DFT results

amorphous form of InGaZnO4, In atom (bonded to 5 O; 3.93 Å from the defect) at interstitial H (charge +1; as a hydroxyl; nearest metals Ga at 2.5 Å, Zn at 2.5 Å, Zn at 2.7 Å, Ga at 2.8 Å and Ga at 3.0 Å) | HSE06 on r²SCAN geometries (remark: such values missed their lab check, which had only other elements; a learned potential made the glass; includes a lasting rearrangement of the glass) | ¹¹⁵In quadrupolar coupling constant C_Q: -205 MHz